HSE06 run on ordered Cs0.75K0.25H in Pm-3m finished: ΔE_f = -0.2 eV per atom